DFT results

MoAl7 (P2/m) / DFT-PBEsol / electrical resistivity at 300 K: 25 μΩ cm
tetragonal YNbO$_{4}$ (I4$_{1}$/a), uniaxial [001] strain of -0.75% / r2SCAN+D3(BJ) / lowest zone-center optical phonon frequency (negative if imaginary): 112.5 cm-1 / ε$_{∞}$ (isotropic average): 4.462 / direction-averaged n(0): 2.112 / optical birefringence (extraordinary minus ordinary): -0.066